Computed values

Formula; Symmetry; System; Functional; Result
CuRh₂Cr; P4/mmm; -; r²SCAN; "average Bader charge of Cr 0.88 e; average Bader charge of Rh -0.52 e; average Bader charge of Cu 0.17 e"
GaLiRb₂As₂; Ibam; -; r2SCAN+rVV10; "principal component of the electric field gradient at the rubidium site -1.91 ×10²¹ V/m²; asymmetry parameter η of the Rb EFG tensor 0.21; Rb NQCC (absolute value) 6.17 MHz; position of the highest-frequency peak in the rubidium NQR spectrum 3.11 MHz; principal component of the electric field gradient at the lithium site 0.12 ×10²¹ V/m²; asymmetry parameter η of the Li EFG tensor 0.47"
C₁₁H₈O₃; C2/c; -; r2SCAN+rVV10 shifted to the HSE06 gap; "refractive index at 589 nm for light polarized along b 1.70; principal refractive index at 589 nm (30° from a) 1.76; refractive index (589 nm, 32° from c) 1.87"
SnIn₃Pd₁₂; P4/mmm; tin-119 Mössbauer spectra; r²SCAN; "isomer shift at Sn nuclei (CaSnO₃ or SnO₂ standard) 1.66 mm/s; ΔEQ(Sn) 0.06 mm/s; principal component of the electric field gradient at the tin site -0.70 ×10²¹ V/m²; asymmetry parameter η of the Sn EFG tensor 0.00"
C₁₂H₁₉N₃O₃; P2₁; -; r2SCAN + SOC; "energy separation of the spin-split valence bands 0.00 meV; energy separation of the spin-split conduction bands 0.00 meV"
Al₅Ir₂; Cccm; -; r²SCAN; "real part of the relative permittivity at 633 nm 7.0; ε″(633 nm) 17"
AlMg₃Sr; P2₁/m; -; r²SCAN; "Al NQCC (absolute value) 3.01 MHz; position of the highest-frequency peak in the aluminum NQR spectrum 0.812 MHz"
CaB2S4; P21/c; -; r²SCAN; conduction-band effective mass 1.80 m_0
BiGa₆In₁₂; P1̄; -; r²SCAN; "N_5s(EF) of In in states/(eV·In atom) 0.11; N_5p(EF) of In in states/(eV·In atom) 0.29; N_4s(EF) of Ga in states/(eV·Ga atom) 0.089; N_4p(EF) of Ga in states/(eV·Ga atom) 0.28; N_6s(EF) of Bi in states/(eV·Bi atom) 0.048; N_6p(EF) of Bi in states/(eV·Bi atom) 0.45"
Al₂IrCo₂FeHf₂; P4̄m2; -; r²SCAN; cell volume per atom 14.2 A^3/atom
PtN₂Se₂; C2/m; -; r2SCAN+rVV10; "conduction-band mass along the layers 0.44 m_0; electron density-of-states effective mass 4.3 m_0; conduction band effective density of states Nc at room temperature 2.2e+20 cm⁻³; energy difference between the first and second conduction bands 0.50 eV; effective mass (holes) 4.4 m_0; hole mass mh along the layers 3.0 m_0"
AuSmBaTe₃; Cmcm; -; r2SCAN+rVV10; "closest Au–Te contact distance 2.77 Å; closest Sm–Te contact distance 3.11 Å; closest Ba–Te contact distance 3.47 Å"
TlCa3Fe2O8; Pmm2; -; r2SCAN+U; "closest Fe–O contact distance 1.87 Å; closest Tl–O contact distance 2.07 Å; closest Ca–O contact distance 2.45 Å"
C4H5N3BrCl; P-1; -; r2SCAN+rVV10; "mean Bader atomic volume of carbon 8.2 Å^3; mean Bader atomic volume of hydrogen 3.8 Å^3; mean Bader atomic volume of nitrogen 14.8 Å^3; mean Bader atomic volume of bromine 32.5 Å^3; mean Bader atomic volume of chlorine 33.9 Å^3"
VZrBa₂S₆; Fm3̄m; -; r²SCAN; sulfur 3p band centre (filled states only, Fermi level at zero) -2.53 eV
TbNiAl2; Cmcm; -; r²SCAN; "L* (CIELAB colour) 78; CIE a* -2; yellowness (b*) 3; chroma (C*ab) 4"